Computed values

crystal & system & functional & isotropic ¹³C hyperfine coupling constant [MHz] & ¹³C anisotropic hyperfine parameter b (A∥ = a + 2b) [MHz] & net unpaired spin inside the atomic Voronoi polyhedron [electrons] \\
\hline
4H-CSi & vanadium-for-Si substitution neighboring a vacancy on the C sublattice, 4H polytype, charge +2, spin 1/2, on the hexagonal site of C and the quasi-cubic site of Si, about Cs symmetry, nucleus: C with 3 Si at 1.89 to 1.90 Å and 1 V at 2.06 Å, 2.06 Å from the atom with the most spin & PBEsol on HSE06 geometries & -15.2 & 1.41 & 0.000 \\
diamond (C) & substitutional Mg neighboring a monovacancy (Mg$_{\mathrm{C}}$–V$_{\mathrm{C}}$), charge -2, spin 1, about D3d symmetry, nucleus: C with 4 C at 1.53 to 1.55 Å, 2.42 Å from the atom with the most spin, mean of 12 alike & PBEsol on HSE06 geometries & 5.23 & 1.13 & 0.016 \\